[r²SCAN with spin–orbit coupling] diamond-cubic Ge, p-type conduction (remark: The undoped crystal's own electrons and holes change the coefficient by 10 μV/K or more up to 10¹⁹ per cm³ at 600 K and up to 10¹⁹ at 900 K, and the second set's often at heavier doping and lower temperature too. Those values, of which some even have their sign reversed, hang on the gap, and on giving electrons and holes the same relaxation time. r2SCAN usually makes a gap too narrow. HSE06 gives these bands a gap of 0.69 eV): thermoelectric power at 600 K and a carrier density of 1e+18 cm⁻³ = 3 μV/K, thermoelectric power at 600 K and a carrier density of 1e+19 cm⁻³ = 290 μV/K, thermoelectric power at 600 K and a carrier density of 1e+20 cm⁻³ = 151 μV/K, thermoelectric power at 600 K and a carrier density of 1e+21 cm⁻³ = 53 μV/K
[HSE06 with spin–orbit coupling] Ba2Ca2BiPO (I4mm), p-type conduction: thermoelectric power at 600 K and a carrier density of 1e+18 cm⁻³ = 307 μV/K, thermoelectric power at 600 K and a carrier density of 1e+19 cm⁻³ = 278 μV/K, thermoelectric power at 600 K and a carrier density of 1e+20 cm⁻³ = 105 μV/K